First-principles data

We ran r2SCAN on C on O's site next to Hf on Si's site in α-quartz SiO2 (P3221) (remark: C_O–Hf_Si(-2) has rearranged away from the named sites) and found that its binding energy (positive if they attract) (C_O(-2) + Hf_Si(0) → C_O–Hf_Si(-2)) is 1.26 eV.

We ran HSE06 on a W-on-Hf substitution next to a Sr-on-Hf substitution in monoclinic hafnium oxide and found that its binding energy (positive if they attract) (Sr_Hf(-2) + W_Hf(+2) → Sr_Hf–W_Hf(0)) is 1.27 eV, its binding energy (positive if they attract) (Sr_Hf(-2) + W_Hf(+1) → Sr_Hf–W_Hf(-1)) is 0.72 eV, its binding energy (positive if they attract) (Sr_Hf(-2) + W_Hf(0) → Sr_Hf–W_Hf(-2)) is 0.19 eV and its binding energy (positive if they attract) (Sr_Hf(-2) + W_Hf(-1) → Sr_Hf–W_Hf(-3)) is -0.45 eV.

When a C-on-B substitution next to a Be-on-B substitution in hexagonal boron nitride is calculated with PBE0, the binding energy (positive if they attract) (Be_B(-1) + C_B(+1) → Be_B–C_B(0)) is 1.45 eV and the binding energy (positive if they attract) (Be_B(-1) + C_B(0) → Be_B–C_B(-1)) is 0.21 eV.

When a F-on-O substitution next to a F-on-O substitution in IGZO (P2/m, monoclinic) (compositionally ordered alloy) is calculated with PBE0, the binding energy (positive if they attract) (F_O(+1) + F_O(+1) → F_O–F_O(+2)) is -0.25 eV.

We ran HSE06 on an interstitial H atom next to a substitutional Sn dopant in silicon and found that its binding energy (positive if they attract) (Fermi level at the valence band's top) is 0.01 eV, its binding energy (positive if they attract) (Fermi level at mid-gap) is 0.01 eV, its binding energy (positive if they attract) (Fermi level at the conduction band's bottom) is 0.22 eV and its binding energy (positive if they attract) (between neutral defects) is 0.16 eV.

We ran HSE06 on a Ti-on-Al substitution next to a Ga-on-Al substitution in corundum (alumina) (remark: some electrons of Ga_Al(-2) may be the host's own) and found that its binding energy (positive if they attract) (Fermi level at the conduction band's bottom) is -0.57 eV.

When a Sc-on-Zr substitution next to a Ga-on-Zr substitution in baddeleyite (zirconia) is calculated with r2SCAN (remark: the host may rearrange around Ga_Zr–Sc_Zr(0)), the binding energy (positive if they attract) (Ga_Zr(0) + Sc_Zr(0) → Ga_Zr–Sc_Zr(0)) is 1.11 eV.

We ran r2SCAN on a Ga-on-Al substitution next to a C-on-N substitution in aluminum nitride (remark: C_N–Ga_Al(+5) may not be converged; C_N(+5) may not be converged) and found that its binding energy (positive if they attract) (C_N(+5) + Ga_Al(0) → C_N–Ga_Al(+5)) is 0.84 eV.

We ran HSE06 on a Mn-on-Ga substitution next to a F-on-N substitution in gallium nitride and found that its binding energy (positive if they attract) (F_N(+2) + Mn_Ga(0) → F_N–Mn_Ga(+2)) is 0.55 eV, its binding energy (positive if they attract) (F_N(+2) + Mn_Ga(-1) → F_N–Mn_Ga(+1)) is 1.45 eV and its binding energy (positive if they attract) (F_N(0) + Mn_Ga(-1) → F_N–Mn_Ga(-1)) is 0.69 eV.

When B on Si's site next to Si on N's site in β-Si3N4 (P63/m) is calculated with HSE06 (remark: B_Si–Si_N(0) can rearrange into a lower defect; B_Si–Si_N can rearrange into a lower defect), the binding energy (positive if they attract) (B_Si(-1) + Si_N(+1) → B_Si–Si_N(0)) is 1.72 eV.

When Al on Ga's site next to Be on Ga's site in beta-Ga2O3 (C2/m) is calculated with r2SCAN, the binding energy (positive if they attract) (Al_Ga(0) + Be_Ga(+1) → Al_Ga–Be_Ga(+1)) is 0.01 eV, the binding energy (positive if they attract) (Al_Ga(0) + Be_Ga(0) → Al_Ga–Be_Ga(0)) is -0.01 eV and the binding energy (positive if they attract) (Al_Ga(0) + Be_Ga(-1) → Al_Ga–Be_Ga(-1)) is -0.02 eV.

When a carbon divacancy in 4H-silicon carbide is calculated with HSE06, the binding energy (positive if they attract) (v_C(-1) + v_C(-1) → v_C–v_C(-2)) is 1.93 eV.